DFT results

Compound  Space group  System  Functional  Remark  Result
AgGaSe4Zn2  #6  Pb_{Ga} center, 1/4 substitution  r2SCAN  -  substitution energy 0.9 eV
zinc-blende gallium phosphide  -  Se_{Ga} center, Se doping level: 6.25%  r2SCAN  -  lattice constant a 5.484 Å; mean distance from the doped site to its 4 nearest neighbours 2.603 Å; change in volume per atom 1.831 %
CdHgSe3Zn  #8  -  PET-OMat-S (machine-learned potential)  -  bulk modulus 46 GPa
V2NbTa2C5  R-3m  neutral V-on-Ta antisite, 40-atom cell, from the pure elements  HSE06  doubtful: it includes the strain energy of another functional's geometry  defect formation energy 0.4 eV
F8Ge2Zr  #12  O_{F} center (site 3 of 3), 1/32 substitution  r2SCAN  -  net spin moment of the cell 1 μB; largest spin moment on one atom 0.203 μB
Au5Ag5Sn2  C2/m  In substituting for Sn, 1 in 6  SOGGA11  -  density of states within about 0.4 eV of the Fermi level 0.292 states/eV per atom
α-vanadium pentoxide  #59  Te_{V} center, 1/8 substitution  r²SCAN+rVV10  -  net spin moment of the cell 1 μB; largest spin moment on one atom 0.506 μB
CaMg6Zn6(10-11)  #191  8.4 Å slab  PBEsol  -  work function 3.8 eV
Al6CoGa2(010)  #71  11.9 Å slab  LDA  doubtful: it includes the strain energy of another functional's geometry  surface energy 1.4 J/m2
BPt2  #194  Be_{Pt} center, 1/16 substitution  PBEsol  -  density of states within about 0.4 eV of the Fermi level 0.432 states/eV per atom
Nb3Rh  #123  neutral Nb_{Rh} center, simulation box of 32 atoms  r2SCAN  -  mean outward shift of the defect site's first shell of neighbours 0.017 Å; largest shift of a host atom 0.029 Å
Ba3In2Pd7(100)  #12  9.4 Å slab  AM05  -  density of states within about 0.2 eV of the Fermi level 0.465 states/eV per atom
Ba6Ag5Ga  C2/m  In substituting for Ag (site 3 of 3), 1 in 10  PET-OMAD-S (machine-learned potential)  -  substitution energy -0.5 eV
Cu4Ge4Ta5(101)  #87  10.3 Å slab  r²SCAN+SOC  doubtful: it includes the strain energy of another functional's geometry  surface energy 2.3 J/m2
AgBiCl6Li2  #146  neutral Li_{i} center, simulation box of 30 atoms  PBEsol  doubtful  calculated widest gap near the Fermi level 1.442 eV
Co4Ge4NbZr2  #44  -  SevenNet-0 (machine-learned potential)  -  volume 15 Å³/atom